[LAK on r²SCAN geometries] amorphous InGaZnO4, O atom (bonded to 2 In and 1 Ga; 2.49 Å from the defect) at interstitial H (charge -1; as H on metal; nearest metals Zn at 1.7 Å, Zn at 1.7 Å, Ga at 2.2 Å, In at 2.8 Å and In at 3.0 Å) (remark: such values missed their lab check; a learned potential made the glass; usually not the lowest form at this charge): ¹⁷O quadrupolar coupling constant C_Q = 4.33 MHz
[LAK on r²SCAN geometries] amorphous In-Zn-O with In:Zn = 5:1, O atom (bonded to 3 In; 3.21 Å from the defect) at an O vacancy holding one H (charge +1; as H on metal; the missing O was bonded to 4 In; nearest metals In at 2.2 Å, In at 2.3 Å, In at 2.5 Å, In at 2.7 Å and Zn at 2.9 Å) (remark: such values missed their lab check; a learned potential made the glass): ¹⁷O quadrupolar coupling constant C_Q = 4.43 MHz